{"formula": "In0.125Al0.6875Ga0.1875P/Al0.875Ga0.125As0.9375P0.0625 interface on a (001) In0.25Ga0.75P substrate", "xc": "HSE06+SOC", "conduction band lineup (Al0.875Ga0.125As0.9375P0.0625 measured from In0.125Al0.6875Ga0.1875P) [eV]": 0.107, "valence band lineup (In0.125Al0.6875Ga0.1875P measured from Al0.875Ga0.125As0.9375P0.0625) [eV]": -0.424, "calculated Eg(In0.125Al0.6875Ga0.1875P) [eV]": 2.14, "calculated Eg(Al0.875Ga0.125As0.9375P0.0625) [eV]": 1.82}
{"formula": "P6_3/mmc BN(0001)/P6_3/mmc MoTe2(0001)", "xc": "r2SCAN+rVV10", "interface separation energy [J m⁻²]": 0.341, "minimum distance across the interface d_min [angstrom]": 3.62, "interface dipole [eV]": -0.243}
{"formula": "P4/nmm HfSiS(001)/P2_1/c LaVO4(001)", "xc": "r2SCAN+rVV10", "remark": "this method failed a lab check: work of separation", "interface separation energy [J m⁻²]": 0.552}
{"formula": "Fm-3m Ag(111)/P6_3/mcm Ti5Si3(10-11), coincidence cell 4", "xc": "r2SCAN+rVV10", "interface separation energy [J m⁻²]": 2.45, "minimum distance across the interface d_min [angstrom]": 2.50, "contact potential across the interface [eV]": 0.973}
{"formula": "Fm-3m Ag(111) on P63/mmc K3P(0001)", "xc": "r2SCAN+rVV10", "remark": "this method failed a lab check: work of separation", "interface separation energy [J m⁻²]": 0.803}
{"formula": "Bi2O3(−101) (bismite structure)/Pt(111) interface", "xc": "r2SCAN+rVV10", "remark": "this method failed a lab check: a work of adhesion's change between two substrates", "work of interfacial separation per unit area [J m⁻²]": 1.18, "work of adhesion (capped at twice the metal surface energy) [J m⁻²]": 1.18, "contact angle [degrees]": 116}
{"formula": "P63/mmc CuAlO2(10-10) on I41/amd ScVO4(101)", "xc": "r2SCAN+rVV10", "interface separation energy [J m⁻²]": 0.912, "minimum distance across the interface d_min [angstrom]": 2.03, "interface dipole [eV]": 1.44}
{"formula": "F-43m ZnTe(110) on Cc Cu2SnS3(010)", "xc": "r2SCAN+rVV10 with HSE06 band edges", "valence band lineup (ZnTe measured from Cu2SnS3) [eV]": 0.195, "conduction band lineup (ZnTe measured from Cu2SnS3) [eV]": 1.63}
{"formula": "cubic As1 Ca3 I3", "sg": "I4_132", "xc": "r2SCAN+rVV10", "total magnetic moment per atom [μB per atom]": 0.0}
{"formula": "Fm-3m Pt(100)/Ia-3d Y3Al5O12(100)", "xc": "r2SCAN+rVV10", "remark": "this method failed a lab check: work of separation", "interface separation energy [J m⁻²]": 1.62}
{"formula": "Pnma NdGaO3(100) on I-42d CuGaS2(110)", "xc": "r2SCAN+rVV10", "interface separation energy [J m⁻²]": 1.32, "minimum distance across the interface d_min [angstrom]": 1.90, "interface dipole [eV]": -1.39}
{"formula": "I-42d AgAlTe2(101)/Pnma Ca3SiO(100) heterojunction", "xc": "r2SCAN+rVV10 with HSE06 band edges", "valence band lineup (AgAlTe2 measured from Ca3SiO) [eV]": -1.09, "conduction band lineup (AgAlTe2 measured from Ca3SiO) [eV]": 0.320}